DFT results

* Cs$_{2}$K$_{2}$ZnAs$_{2}$ (R-3m): hybrid DFT (HSE06) theoretical density 3.171 g cm⁻³, ⟨d$_{NN}$⟩ 2.976 Å, lattice parameter along the a axis 6.158 Å, c-axis lattice parameter 26.75 Å, average first-shell bond length around the As site 2.311 Å
* AlInZn (P4/nmm, no. 129): DFT-PBEsol theoretical density 6.085 g cm⁻³, ⟨d$_{NN}$⟩ 2.668 Å, ⟨d⟩ from the Al site to its 8 NNs 2.754 Å
* palladium monogermanide (P2$_1$3, no. 198): DFT (r2SCAN) theoretical density 9.461 g cm⁻³, ⟨d$_{NN}$⟩ 2.642 Å, lattice parameter along the a axis 5.009 Å, ⟨d⟩ from the Pd site to its 13 NNs 2.874 Å
* cubic perovskite cesium metatantalate: DFT (r2SCAN) theoretical density 8.654 g cm⁻³, ⟨d$_{NN}$⟩ 2.225 Å, lattice parameter along the a axis 4.110 Å, ⟨d⟩ from the Cs site to its 12 NNs 2.906 Å